| Crystal | Symmetry | Method | B_0 [GPa] |
|---|---|---|---|
| LaY2Ni2CuSi5S | Pmmn | r2SCAN meta-GGA | 113 |
| BaCoAl4 | Pmma, No. 51 | r2SCAN meta-GGA | 58 |
| Sc4Pb3 | I-43d, No. 220 | r2SCAN meta-GGA | 70 |
| Sn2Ta2O7 | P1, No. 1 | r²SCAN+rVV10 | 79 |
| KCu4As2 | R-3m | r2SCAN meta-GGA | 61 |
| Sc9Mg3B12F2 | P31m, No. 157 | r2SCAN meta-GGA | 113 |
| InV3O8 | P1 | r²SCAN+U | 139 |
| NaSn2I5 | Cmcm | r2SCAN meta-GGA | 11 |